hydrogen-covered AlN(000$\bar{1}$), neutral Y atom on Al's site, H on three top atoms in four, 1.00 nm² cell
functional: r²SCAN+rVV10
mean length of the Y atom's bonds to the host (in the second atomic layer): 2.20 Å
mean length of the Y atom's bonds to the host (in the sixth atomic layer): 2.32 Å